| crystal | space group | case | method | remark | result |
|---|---|---|---|---|---|
| amorphous In-Ga-Zn oxide (In:Ga:Zn = 1:4:1) | - | O atom (neighbours Ga at 1.81 Å (which has 4 O), Zn at 1.92 Å (4 O), Zn at 1.97 Å (4 O); 2.63 Å from the defect) at an O vacancy (charge +2; the missing O was bonded to 2 Ga and 2 Zn; nearest metals Ga at 2.0 Å, Zn at 2.4 Å, Ga at 2.8 Å, Zn at 2.9 Å and Zn at 3.3 Å), 1 eV broadening, energy scale calibrated to ZnO's measured peak | r2SCAN with half a core hole | not checked against measurements; a learned potential made the glass | X-ray absorption cross-section σ at O K-edge peak 1 of 6 0.94 Mb; O K-edge XAS intensity at the top of peak 2 of 6 (as a cross section) 0.91 Mb; O K-edge NEXAFS cross section at the 3rd of 6 maxima 0.96 Mb; peak absorption cross section σ_peak at the oxygen K edge (4th peak out of 6) 0.98 Mb; peak absorption cross section σ_peak at the oxygen K edge (5th peak out of 6) 0.56 Mb; peak absorption cross section σ_peak at the oxygen K edge (6th peak out of 6) 0.59 Mb |
| monoclinic hafnia | #14 | substitutional Ir impurity at the Hf site (IrHf), charge +2, spin 3/2, about C1 symmetry, nucleus: Hf with 7 O at 2.02 to 2.40 Å, 3.39 Å from the atom with the most spin | DD-PBE0 on HSE06 geometries | hardly checked against measurements for such a metal; the ground state is unsure; the isotropic part lacks core polarization | Hf-177 isotropic HFCC 5.31 MHz; axial part (A∥ − A_iso)/2 of the ¹⁷⁷Hf hyperfine tensor 0.64 MHz |
| Si:MgZnO2 (Pmc2₁) at [Si] = 6.6×10²⁰ cm⁻³, i.e. 3.12% of the Zn sites | - | ordered alloy, periodic array of neutral dopants, at the undoped r2SCAN lattice, no spin-orbit coupling | r2SCAN | the same calculation in HSE06 missed its lab check | computed bandgap shift upon doping, measured between the host-like band edges -0.101 eV |
| ordered AlSb0.75As0.25 | #215 | substitutional C impurity at the Sb site (CSb), an ordered alloy | HSE06 + a hydrogenic model with r2SCAN's band mass | spin-orbit coupling matters here, and is left out; not checked against measurements | (0/-) thermodynamic transition level above the valence band edge 0.06 eV; (0/-) thermodynamic transition level below the conduction band edge 1.36 eV |
| alpha-quartz silica | - | Mg–Cu complex (Mg(Si)–Cu(i)), charge -1 | r2SCAN | such values missed their lab check | ΔE_B(O 1s) relative to the perfect crystal (initial state, mean of 2 atoms 1.4 Å from the defect centre) -2.01 eV; O 1s XPS binding energy shift from the pristine host (initial-state approximation, one atom 2.7 Å away from the defect center) -3.12 eV; Si 2p XPS binding energy shift from the pristine host (initial-state approximation, one atom 2.7 Å away from the defect center) -1.37 eV; Si 2p XPS binding energy shift from the pristine host (initial-state approximation, one atom 2.8 Å away from the defect center) -1.37 eV; O 1s XPS binding energy shift from the pristine host (initial-state approximation, one atom 2.9 Å away from the defect center) -3.13 eV; O 1s XPS binding energy shift from the pristine host (initial-state approximation, one atom 3.2 Å away from the defect center) -0.91 eV |
| iridium monosilicide | #62 | vacancy-mediated Au diffusion, on Si's site, paired with a vacancy of Si, axes b < a < c | r2SCAN | this method missed its lab check | E_a for diffusion at constant c_v 0.46 eV |
| amorphous Ga-Zn mixed oxide with a molar Ga-to-Zn ratio of 2:1 | - | O atom (bonded to 2 Ga and 1 Zn; 3.64 Å from the defect) at interstitial H (charge +1; as a hydroxyl; nearest metals Ga at 2.4 Å, Zn at 2.5 Å, Zn at 2.6 Å, Ga at 2.8 Å and Ga at 3.1 Å) | HSE06 on r2SCAN geometries | such values missed their lab check; a learned potential made the glass | ¹⁷O quadrupole coupling constant (C_Q) 5.86 MHz |
| gaseous La(NH2)(OEt)2⁻ | - | doublet, anion of: amidodiethoxolanthanum | ωB97X-D3(BJ) | - | La–N interatomic distance 2.357 Å; La–O distance (center to ligand) 2.226 Å; θ_N-La-O 107 °; angle O-La-O 111 ° |
| fluorine-terminated anatase TiO2(101) with 5.2 terminal and 5.2 bridging F atoms per square nanometre | - | O atom (bonded to H and C, and to Ti of the surface; donating an H bond to F) of intact adsorbed acetylacetone (enol), coverage 0.86 per nm² | r2SCAN ΔSCF on r2SCAN+rVV10 geometries | not checked against measurements; a bond of the surface opens | core-electron binding-energy shift of O 1s relative to O bonded to H and C in Hacac vapour 1.88 eV; initial-state part of the O 1s shift (relative to O bonded to H and C in gaseous Hacac) 3.24 eV; final-state (screening) part of the O 1s shift (relative to O bonded to H and C in gaseous Hacac) -1.36 eV |
| bare amorphous InGaZnO4 | - | band of the symmetric Zn-O stretch of O bonded to Al and two Zn (one mode per cell) at the reacting site after the step AlMe2* → AlMe* + Me* (earlier: AlMe3 monomer dissociates at its bond to Me), 1.2 nm² cell | r2SCAN+rVV10 | one small patch, and a learned potential made the glass; the product may have lower forms; less sure, as it couples to atoms that were held | relative weight of the specified vibration in the band 73 % |
| SiO2/Si(001) under 1.5% biaxial compressive strain | - | Si atom (bonded to 4 O at 1.61 to 1.62 Å; bonded to the added O; 4.7 Å into the amorphous SiO2 from the interface) at interstitial O (charge -1; spin moment 1 μB; 4.1 Å into the amorphous SiO2 from the interface) in a stack | HSE06 ΔSCF | atoms' shifts narrowly missed their lab check; one small model of the interface; the mean of any spin-split line; includes a wider rearrangement of the stack; atoms move off their sites; a lower structure may be missing; the frozen core made Si's shifts 12% too large in test molecules; not converged with the cell's size | XPS binding-energy shift of Si 2p from the same atom's defect-free value -0.42 eV |
| germanium impurity at the CSL Σ3 (112)[1-10] symmetric tilt boundary in face-centred cubic copper | - | one solute atom per 0.63 nm² | RPBE | the same calculation in r2SCAN missed its lab check | segregation energy at the most stable site, relative to a substitutional site in bulk Cu (negative = favorable segregation) -0.09 eV |
| amorphous In-Ga mixed oxide with a molar In-to-Ga ratio of 1:1 | - | O atom (bonded to 2 In and 1 Ga at 1.84 to 2.24 Å), defect-free, quenched sample 6 | r2SCAN with semicore states | such values missed their lab check; a learned potential made the glass | ¹⁷O quadrupole coupling constant (C_Q) 4.56 MHz |
| an extra Mo atom in hydrogenated amorphous silicon nitride (SiN:H) with 20% H | - | mean over cells' lowest sites | HSE06 on r2SCAN geometries | not checked against measurements; the glass is a bond-switching model; the guest binds to a flaw of the glass in some cells | (3+/+) thermodynamic transition level above the valence band edge 1.20 eV |
| amorphous Ga-Zn mixed oxide with a molar Ga-to-Zn ratio of 1:1 | - | O atom (bonded to 1 Ga and 2 Zn; 3.16 Å from the defect) at interstitial H (charge -1; as H on metal; nearest metals Zn at 1.6 Å, Zn at 1.8 Å, Ga at 2.9 Å, Zn at 3.2 Å and Zn at 3.3 Å) | LAK on r2SCAN geometries | such values missed their lab check; a learned potential made the glass; usually not the lowest form at this charge | ¹⁷O quadrupole coupling constant (C_Q) 4.30 MHz |
| Ni_Al substitutional defect at the Al3Sc(111)/Ti(0001) coincidence-lattice interface | - | one solute atom per 0.87 nm², matched at 1:4 surface cells, rotated by 0°, Ti strained by -1.6% and -1.6% | r2SCAN | this method missed its lab check; an idealized interface, with no sites tried inside the Ti; the conductor would break within itself first | change in ideal work of separation per segregant atom, Rice-Wang thermodynamic model, segregant on the Al3Sc fracture surface (negative if embrittling) 0.23 eV; segregation-induced change in W_sep per unit area (solute staying on the Al3Sc fracture surface) 0.04 J/m² |
| amorphous In-Zn mixed oxide with a molar In-to-Zn ratio of 1:5 | - | Zn atom (bonded to 4 O; 2.70 Å from the defect) at interstitial H (charge -1; as a hydroxyl; nearest metals Zn at 2.4 Å, Zn at 2.4 Å, Zn at 2.7 Å, Zn at 2.7 Å and Zn at 3.0 Å) | HSE06 on r2SCAN geometries | such values missed their lab check; a learned potential made the glass; it may ionize in a larger cell; metals trap two of the electrons, and in HSE06 such forms are almost never as stable as charge +1; includes a lasting rearrangement of the glass | C_Q (e²qQ/h) of ⁶⁷Zn 25.8 MHz |
| luzonite Ga0.75Al0.25As | #215 | substitutional Au impurity at the Ga site (AuGa), an ordered alloy | r2SCAN with HSE06 band edges | spin-orbit coupling matters here, and is left out; less sure for a partly filled d or f shell | (-/2-) thermodynamic transition level above the valence band edge 0.86 eV; (-/2-) thermodynamic transition level below the conduction band edge 0.81 eV |
| Ga7AlAs8 | F-43m | Li on Ga's site, an ordered alloy, on the 24g site with 4 As neighbours at a mean 2.46 Å | r2SCAN with HSE06 band edges | a further charge may be stable | highest stable charge state 0.00 e; q_min (lowest stable charge state) -2 e |
| reaction cod* → cyclo[CH2CH2CHCHCH2CHCHCH]* + H* on Al/Cu-terminated η2-CuAl(001) (axes b < c < a) | - | cod: 1,5-cyclooctadiene | rev-vdW-DF2 | not checked against measurements | surface reaction energy ΔE, each adsorbate in its own cell 0.24 eV |
| tungsten | #229 | ordered alloy with Li substituting for 1 of 16 W atoms, neutral W15Li cell of symmetry Pm-3m | r2SCAN | good to about 1 Å³ | misfit volume per Li solute atom with respect to the pure host -3.0 Å^3 |
| 4H-silicon carbide | - | P–vacancy complex (PSi–VSi), on the hexagonal site of Si and the quasi-cubic site of Si, net spin 3 μB at charge 0 and 2 μB at charge -1, in a metastable form at charge -1 | HISS | the spin is unsure; the carrier moves to other atoms on the way, and a lower barrier may exist; such barriers missed their lab check, and real ones can be far lower | non-radiative electron-capture barrier by Marcus theory, starting from charge state 0 0.78 eV |
| clean Ni(111) single-crystal surface | - | ordered monolayer of the alkyne C8H6 (R-C≡CH → RCC* + ½ H2, R = phenyl), 4.81 molecules per nm², 2 per cell | optB88-vdW on rev-vdW-DF2 geometries | not checked against measurements; noisy by about 0.05 eV | Φ_bare 5.38 eV |
| the gas-phase dissociative ionization e⁻ + Ru(CO)3(NCMe) → Ru(CO)2(NCMe)⁺ (rearranged) + CO + 2 e⁻ | - | NCMe: acetonitrile | r2SCAN-D4//ωB97X-D3(BJ) | not checked against measurements | thermodynamic threshold energy at 0 K 8.41 eV |
| the reaction Mo((CH3)3CNH)((CH3)3CN)N* → Mo((CH3)3CN)2N* + H* on Mo/N-terminated β-Mo2N(001) | - | - | rev-vdW-DF2 | this method puts whole depositions too far uphill; the program warned about an electronic state | surface reaction energy ΔE, each adsorbate in its own cell 0.06 eV |
| reaction Mo(CH3C(CH2)(CH3)N)((CH3)3CN)* → Mo((CH3)3CN)* + CH3C(CH2)(CH3)N* on Si-terminated Mo5Si3(110) | - | - | r2SCAN+rVV10//rev-vdW-DF2 | the same calculation in rev-vdW-DF2 missed its lab check | energy barrier for the surface reaction from the adsorbed initial state 1.32 eV |
| gold in place of an tungsten atom in amorphous W64B20N16 | - | mean over sites | PBEsol on r2SCAN geometries | not checked against measurements; a learned potential made the glass | substitution energy relative to bulk Au and bulk W 1.68 eV |
| non-polar orthorhombic (Pbcn) ZrO2 with S on 6.25% of the anion sites | - | stress-free, Zr32O60S4 cell | r2SCAN+rVV10 | not checked against measurements | computed band gap (counting any defect levels) 3.40 eV |
| A-type lanthana | - | substitutional Sb impurity at the La site (SbLa), charge -1, spin 1/2, about Cs symmetry, nucleus: La with 7 O at 2.36 to 2.79 Å, 3.48 Å from the atom with the most spin, mean of 2 alike | PBEsol on HSE06 geometries | this charge is never the stable one | Voronoi spin population of the atom 0.046 electrons |
| amorphous Ga-Zn mixed oxide with a molar Ga-to-Zn ratio of 1:2 | - | O atom (neighbours Ga at 1.83 Å (which has 4 O), Zn at 2.03 Å (4 O), Zn at 2.03 Å (4 O), Zn at 2.11 Å (5 O)), defect-free, quenched sample 3 | r2SCAN ΔSCF | not checked against measurements; a learned potential made the glass | O 1s core-level binding energy shift relative to the O average in the defect-free film 0.23 eV |
| second intermediate in the aqueous cleavage of the Si-Si bond of SiF3-SiH2CH3 (a cluster model of carbon-doped silicon) by water | - | 3 further explicit waters, in pure water, associative path; at this point: adduct | B3LYP-D4/C-PCM | - | silicon–silicon separation along the bond to the leaving group 2.358 Å |
| m-zirconium dioxide | - | substitutional Ga impurity at the Zr site (GaZr), net spin 1 μB at charge 0 and 0 μB at charge -1 | HSE06 | the same atoms are lower as another defect; the host also self-traps holes; such energies were too low in their lab check | vertical hole photoionization energy of the defect in charge state 0 2.24 eV |